DFT results

| Compound | System | Functional | Remark | Result |
|---|---|---|---|---|
| a-LaAlO3 | reaction Al-O + CH3OH → Al-OCH3 + H-O of one molecule with one Al-O bond, attack on Al with 4 O ligands, at one bond of length 1.72 Å selected for a low TS, leaving O attached to 1 Al and 2 La at 103° and 143° relative to the bond | PBE0-D3(BJ) on r2SCAN+rVV10 geometries | a learned potential made the glass; the attacked bond doesn't fully break | calculated product-state energy gap of the cell at the Gamma point 6.03 eV |
| a-La2Si2O7 | reaction Si-O + H2S → Si-SH + H-O of one molecule with one Si-O bond, single typical site: bond length 1.66 Å, Si under attack with 4 O neighbors, departing O with 2 Si neighbors and a bond angle of 118° | PBE0-D3(BJ) on r2SCAN+rVV10 geometries | a learned potential made the glass; the highest of 2 saddles; a higher saddle may lie on the way | calculated HOMO–LUMO gap of the transition-state cell at Γ 6.42 eV |
| a-Zn2SiO4 | reaction Zn-O + CH3OH → Zn-OCH3 + H-O of one molecule with one Zn-O bond, for cleavage of one typical Zn–O bond of length 2.01 Å, Zn center bound to 4 O, departing O bound to 1 Si and 3 Zn, angles at O of 95°, 123° and 135° to the bond | r2SCAN+rVV10 | a learned potential made the glass | calculated Γ-point band gap of the cell before the molecule is introduced 2.75 eV; calculated cell bandgap at the Γ point with the molecule adjacent, prior to reaction 2.62 eV; calculated HOMO–LUMO gap of the transition-state cell at Γ 2.72 eV; calculated product-state energy gap of the cell at the Gamma point 2.76 eV |
| a-InGaZnO4 | reaction In-O + H2S → In-SH + H-O of one molecule with one In-O bond, at one 2.23 Å bond picked for a low transition state, with the attacked In bonded to 6 O, and the leaving O to 1 Ga, 2 Zn and 1 In at angles of 95°, 123° and 126° to the bond | PBE0-D3(BJ) on r2SCAN+rVV10 geometries | a learned potential made the glass | calculated Γ-point band gap of the cell before the molecule is introduced 3.42 eV |